DFT results

At the PBEsol+DMFT level, Cu substituting for Ge in post-perovskite MgGeO3 in Cmcm (1 in 6) shows a largest long-lived d-shell local moment in the paramagnetic state of 0.312 μ_B and a maximum instantaneous local moment of a d shell of 0.962 μ_B. At the rSCAN level, neutral Li$_{\mathrm{i}}$ in YF$_{3}$ in No. 165 (supercell size: 24 atoms, chemical potential limit: F-rich) (remark: doubtful: it includes the strain energy of another functional's geometry) shows a formation energy E$_{f}$ of 2.44 eV. At the HSE06 hybrid DFT level, Li$_{\mathrm{Pd}}$ in Pd$_{6}$Cu$_{2}$B in No. 225 (1 out of 24) (remark: doubtful) shows a substitutional energy of -0.31 eV. According to r2SCAN meta-GGA, the (110) face of La$_{8}$AuZn$_{2}$ in No. 12 (film thickness 10.0 Å) has a surface energy per unit area of 0.87 J/m². At the r2SCAN+D3(BJ) level, the (11$\bar{2}$0) face of Hf$_{3}$O in No. 182 (film thickness 5.5 Å) shows a D(E) averaged from about 0.2 eV below to about 0.2 eV above E$_{F}$ of 0.843 states/eV per atom. At the r2SCAN meta-GGA level, BaMgIn$_{3}$ in No. 119 shows a lattice constant a of 4.835 Å, a c of 12.60 Å, a density ρ of 5.706 g/cm3, a mean nearest-neighbor separation of 3.076 Å and a separation of the closest pair of atoms of 2.873 Å. According to DFT (PBEsol), Mg$_{3}$Y$_{3}$PtGa$_{2}$ in No. 157 has a D(E) averaged from about 0.4 eV below to about 0.4 eV above E$_{F}$ of 0.740 states/eV per atom. According to PBEsol+DMFT, the (11$\bar{2}$0) face of CoPdNi$_{2}$ in No. 187 (film thickness 3.8 Å) has a largest long-lived d-shell local moment in the paramagnetic state of 1.672 μ_B, a maximum instantaneous local moment of a d shell of 1.909 μ_B and a quasiparticle mass enhancement of 4.412.